| Compound | Symmetry | Case | Functional | Remark | Enthalpy of formation [eV atom⁻¹] | measured |
|---|---|---|---|---|---|---|
| La2ScTaO7 | Cmmm | - | SevenNet-0+D3(BJ) (machine-learned potential) | - | -3.3 | - |
| RuSc2LaO6 | R3 | - | MACE-MPA-0+D3(BJ) (machine-learned potential) | - | -2.9 | - |
| NiCoFeMn | Pmm2 | - | vdW-DF2 | doubtful: it includes the strain energy of another functional's geometry | 0.1 | - |
| Cd2AsCl | R3m | - | PBE+D3(BJ) | - | -0.3 | - |
| ZrSSe | - | sheet | DFT-PBEsol | - | -1.4 | - |
| In2NAs | R3m | - | DFT-PBEsol | - | 0.1 | - |
| GaPd2Eu | Pnma | - | PBE+U | - | -0.7 | - |
| Mg4YSr | P63mc | - | DFT-PBEsol | - | -0.1 | - |
| InZr2Si | P63/mmc | - | DFT (LDA) | doubtful: it includes the strain energy of another functional's geometry | -0.5 | - |
| nickel germanide | P63/mmc | - | DFT (LDA) | - | -0.3 | - |
| PbTl2O3 | Cmcm | - | DFT-r2SCAN | - | -0.8 | - |
| AlGaSb2 | Pmc21 | - | DFT (LDA) | doubtful: it includes the strain energy of another functional's geometry | -0.2 | - |
| AlLuLa2O6 | Cm | - | SevenNet-l3i5 (machine-learned potential) | - | -3.3 | - |
| FeNi3Si4 | R3 | - | DFT-PBEsol | - | -0.6 | - |
| lithium iodide | Fm-3m | - | SCAN | - | -1.5 | formation enthalpy = -271 kJ/mol (cubic) |
| Cu2La2SrO6 | I4/mmm | - | DFT-PBE | - | -2.3 | - |
| Ru2NbSr3O9 | Cmmm | - | MACE-MPA-0 (machine-learned potential) | - | -2.3 | - |
| MgHgSeTe | Pmm2 | - | DFT-PBEsol | - | -0.6 | - |
| Al3In3N4As2 | P3m1 | - | DFT (LDA) | doubtful: it includes the strain energy of another functional's geometry | -0.4 | - |
| Pb2ZrSnO6 | Cm | - | SevenNet-0 (machine-learned potential) | - | -2.0 | - |
| Si3SnC2 | P321 | - | DFT-r2SCAN | - | 0.3 | - |
| WHfN2 | Imm2 | - | PET-OMat-S (machine-learned potential) | - | -0.9 | - |
| YSc2N3 | Immm | - | DFT (LDA) | - | -2.4 | - |
| GeZn2O3 | P3m1 | - | DFT-PBE | - | -1.3 | - |